Computed values

compound	space group	system	functional	remark	(-/+) level relative to the valence band maximum [eV]	rate of change with pressure of ET − EV for the (+1/-1) level [meV/GPa]	pressure coefficient of EC − ε(+1/-1) [meV/GPa]
zinc-blende AlAs	F-43m	interstitial H, in its lowest form at each charge	DD-r2SCAN	not checked against measurements	1.12	-30	12